{"compound": "Ni3Ag6InSb", "space_group": "Cm", "system": "-0.5% uniaxial strain along [010]", "method": "HSE06", "calculated energy band gap [eV]": 0.00}
{"compound": "Pt16ZrBi", "space_group": "C2/m, no. 12", "method": "HSEsol", "calculated energy band gap [eV]": 0.00}